DFT results

SiI3OH adsorbed on Si-terminated Mo3Si(110) | optB88-vdW//rev-vdW-DF2 (remark: the same calculation in rev-vdW-DF2 missed its lab check on binding energies) | G_ads (harmonic), 10 Pa, 200 °C -0.91 eV | G_ads (harmonic), 10 Pa, 300 °C -0.62 eV | G_ads (harmonic), 10 Pa, 400 °C -0.34 eV
low-density a-InGaZnO₄ (ρ = 4.75 g/cm³), Ga atom (bonded to 4 O; 3.54 Å from the defect) at an O vacancy (charge +2; the missing O was bonded to 1 In, 1 Ga and 1 Zn; nearest metals Zn at 1.7 Å, In at 2.3 Å, Ga at 2.3 Å, Ga at 3.3 Å and Zn at 3.5 Å) | LAK on r2SCAN geometries (remark: such values missed their lab check; a learned potential made the glass) | ⁷¹Ga NMR quadrupolar coupling parameter C_Q -12.3 MHz
amorphous HfO2, reaction Hf-O + H2O → Hf-OH + H-O of one molecule with one Hf-O bond, at one 2.08 Å bond picked for a low transition state, with the attacked Hf bonded to 6 O, and the leaving O to 3 Hf at angles of 106° and 147° to the bond | rev-vdW-DF2 on r2SCAN+rVV10 geometries (remark: not checked against measurements; a learned potential made the glass; other bonds change too; the search is unsure in glasses with a metal) | energy of the molecular precursor state relative to the gas-phase molecule plus the empty glass -1.09 eV
4H-silicon carbide, substitutional cobalt on the carbon site, site 2a, first coordination shell 4 × Si, average site–Si distance 1.89 Å | DD-RSH-CAM (remark: less sure for a partly filled d or f shell; this method missed its lab check) | (+2/+3) triple donor level above the valence band 0.66 eV | (+2/+3) triple donor level below the conduction band 2.68 eV | (+1/+2) double donor level above the valence band 1.55 eV | (+1/+2) double donor level below the conduction band 1.79 eV
the reaction H2* → 2 H* on Ru(0001) precovered with 1.9 dmbd per nm², 1.59 nm² cell, dmbd: 2,3-dimethylbutadiene | optB88-vdW//rev-vdW-DF2 (remark: not checked against measurements; an adsorbed state may be short-lived) | ΔE_rxn (species adsorbed separately) -0.64 eV
a-Al₂O₃ functionalized with OH at 7.2 groups/nm², surface O atom (bonded to 3 Al; accepting an H bond from O; 2.9 Å below the adsorbate-free surface's top heavy atom) beside intact adsorbed BCl3, adsorbed at a surface density of 0.90 × 10¹⁴ per cm² | r2SCAN+rVV10 (remark: one small patch, and a learned potential made the glass; the surface is metastable, as it has a lower form; a bond of the surface opens) | shortest O–Al bond 1.77 Å | O-Al bond length (max) 1.91 Å | acceptor···H separation in the H bond accepted from O–H 1.74 Å
surface step CH₃OH* + O* → CH₃O* + OH* on the (110) face of molybdenum | harmonic transition-state theory on optB88-vdW//rev-vdW-DF2 (remark: the same calculation in rev-vdW-DF2 missed its lab check on barriers; a lower minimum lies just before the saddle) | log₁₀(k_1/s⁻¹), forward step, per site with θ = 1 for each adsorbed reactant, T = 200 °C 11.2 | log₁₀(k_1/s⁻¹), forward step, per site with θ = 1 for each adsorbed reactant, T = 300 °C 11.3 | log₁₀(k_1/s⁻¹), forward step, per site with θ = 1 for each adsorbed reactant, T = 400 °C 11.4
gaseous TaBr2 | PBE0-D3(BJ) (remark: a ground state's spin is unsure) | broken-symmetry (BS) doublet energy referenced to the quartet 27.1 kJ mol⁻¹
reaction Mo(CH3NCH2)(N(CH3)2)* → Mo(N(CH3)2)* + CH3NCH2* on Si-terminated hexagonal MoSi2(10-11) | rev-vdW-DF2 (remark: this method puts whole depositions too far uphill) | ΔE_rxn (species adsorbed separately) -0.33 eV
amorphous InGaZnO_x (In/Ga/Zn molar ratio 3/1/2), H atom (neighbours Zn at 1.68 Å (which has 3 O), In at 1.92 Å (5 O); nearest O at 2.49 and 2.64 Å) at interstitial H (charge -1; as H on metal; nearest metals Zn at 1.7 Å, In at 1.9 Å, Ga at 2.4 Å, Zn at 3.2 Å and In at 3.3 Å) | LAK on r2SCAN geometries (remark: such values missed their lab check, which had only other elements; a learned potential made the glass; usually not the lowest form at this charge) | ²H quadrupole coupling C_Q (eQV_zz/h) 0.064 MHz | EFG asymmetry parameter η 0.25
SiMe3(NHSiMe3) adsorbed on α-cristobalite SiO2(101) with 4.9 single silanols per nm², molecularly adsorbed at 0.61 per nm² | ωB97M-V//r2SCAN+rVV10 (remark: the same calculation in r2SCAN+rVV10 missed its lab check) | adsorption energy, defined as E(adsorbate/surface) − E(surface) − E(free adsorbate) -0.91 eV
adsorbed CHC on the Ni/Si-terminated (111) surface of NiSi, 1.16 nm² surface supercell | optB88-vdW//rev-vdW-DF2 (remark: not checked against measurements; the surface itself rearranges) | mean reaction energy per adsorbate for forming the adlayer from CH₄(g) and H₂(g), at 2.6 nm⁻² 2.83 eV | mean reaction energy per adsorbate for forming the adlayer from CH₄(g) and H₂(g), at 4.3 nm⁻² 3.01 eV | mean reaction energy per adsorbate for forming the adlayer from CH₄(g) and H₂(g), at 5.2 nm⁻² 3.13 eV | mean reaction energy per adsorbate for forming the adlayer from CH₄(g) and H₂(g), at 6.0 nm⁻² 3.21 eV | mean reaction energy per adsorbate for forming the adlayer from CH₄(g) and H₂(g), at 6.9 nm⁻² 3.34 eV | mean reaction energy per adsorbate for forming the adlayer from CH₄(g) and H₂(g), at 9.5 nm⁻² 3.61 eV